Simulation summary

Formula; Symmetry; System; Functional; Volume change [%]
PbHgS2; R-3m; at p = 4 GPa; DFT-LDA; -4.651
Te3SeO12; P4/m; at 2.5 GPa; DFT (PBEsol); -1.695
WCrO6; P4/mmm; at p = 3 GPa; DFT (PBEsol); -1.292
Hf3Nb3C4; P3m1; at 4 GPa; r2SCAN meta-GGA; -2.065
Cu2SSe; P-6m2; at 6 GPa; DFT (PBE); -6.918
GaAl2; I4/mmm; at p = 7.5 GPa; DFT (PBEsol); -8.091
yttrium orthotantalate (YTaO4); P-4m2; at p = 3 GPa; DFT (PBEsol); -1.526
HfZrC2; R-3m; at 2.5 GPa; DFT (PBE); -1.055
LaLuAl2O6; P4/mmm; at p = 2.5 GPa; r2SCAN meta-GGA; -1.097
As2AlB3N6; P3m1; at p = 6 GPa; PBE+D3(BJ); -10.07
ordered ZnS0.5Se0.5; R3m; at p = 1 GPa; DFT (PBEsol); -1.314
Te2MoO9; P4/mmm; at 2.5 GPa; DFT (PBE); -1.435
ordered CaSn0.5Ge0.5F4; P4mm; at p = 3 GPa; r2SCAN+rVV10; -6.016
InAl3P2As2; R3m; at 4 GPa; DFT (PBEsol); -4.752
Tl3Al; P-6m2; at p = 0.5 GPa; DFT (PBE); -1.626
BeLa2Sb2Te; P-6m2; at 1.5 GPa; r2SCAN meta-GGA; -3.831